Computed values

formula & system & theory & remark & result \\
\hline
Ir(111)-(2×2)-O (θ = 1/4, fcc sites) & Cl atom (bonded to Cl) of intact adsorbed Cl2, adsorbed at an areal density of 0.98/nm² & r²SCAN ΔSCF on r²SCAN+rVV10 geometries & at best metastable, as a reacted form is lower & binding energy Eb of the chlorine 2p3/2 level with respect to the Fermi energy after calibration to one experimental line 195.94 eV \\
amorphous SiO2 surface at a coverage of 4.1 Si-CH3 groups per nm² & Cl atom (bonded to Hf; Cl-Hf 2.32 Å; one of 2 alike) of intact adsorbed HfCl4, adsorbed at an areal density of 0.69/nm² & r²SCAN ΔSCF on r²SCAN+rVV10 geometries & its lab check passed, but had no case like this; one small patch, and a learned potential made the glass; at best metastable, as a reacted form is lower & Cl 2p3/2 BE (vs. E_vac of the adsorbate-free surface, one-point calibration to experiment) 203.67 eV \\
clean m-ZrO2(-111) & Cl atom (bonded to Zr of the surface) of reacted Si2Cl6 (split into Cl4Si2 (on O and Zr) and 2 × Cl (on Zr)), adsorbed at an areal density of 0.75/nm² & HSE06 ΔSCF on r²SCAN+rVV10 geometries & its lab check passed, but had no case like this; other products may be lower & Cl 2p3/2 BE (vs. E_vac of the adsorbate-free surface, one-point calibration to experiment) 203.02 eV \\
non-crystalline Al2O3 carrying 7.2 OH per nm² of surface & Cl atom (bonded to Al; accepting 2 H bonds from O) of intact adsorbed AlMe2Cl, adsorbed at an areal density of 0.90/nm² & PBEsol ΔSCF on r²SCAN+rVV10 geometries & its lab check passed, but had no case like this; one small patch, and a learned potential made the glass; the surface is metastable, as it has a lower form; a bond of the surface opens & Cl 2p3/2 BE (vs. E_vac of the adsorbate-free surface, one-point calibration to experiment) 203.95 eV \\